Simulation summary

compound; system; theory; remark; net Co growth per cycle at 100 °C [atoms/nm²]; net Si growth per cycle at 100 °C [atoms/nm²]
thermal ALD of CoSi on Co/Si-terminated CoSi(100) from Co(CH2CHCH2)(CO)3, then SiHCl3, then H2; doses: 10 Pa for 2 s then 100 Pa for 10 s then 100 Pa for 10 s, with 5 s purges; a mean-field microkinetic model on r2SCAN+rVV10//rev-vdW-DF2 (worse than guessing on published processes); "this model missed its lab check; growth from the precursor alone may be false; the model has no sink for the precursor's carbon, so any that stays limits growth; some by-products' volatility is assumed; the slab's lower magnetic state isn't used; no growth of CoSi, with solid C favoured; that may be false, as this functional puts deposition too far uphill; not yet steady"; 0.11; 0.046